First-principles data

[DFT-HSE06] monoclinic Cu2ZnSnTe2Se2 (space group C2): p-type Fermi surface complexity factor calculated with the HSE06 hybrid functional = 0.9, HSE06 hole effective mass along the lightest direction = 0.40 m_e, HSE06-calculated hole mass m_h along the highest-mass direction = 0.81 m_e, smallest HSE06 direct gap between the top two valence bands near the band edge = 0.05 eV, assured HSE06 complexity factor for holes = 0.9, assured hole DOS mass m_dh calculated with the HSE06 hybrid functional = 0.52 m_e
[DFT-r2SCAN] orthorhombic K2SnBi (space group Pbcm): cell volume per atom = 37.4 Å^3/atom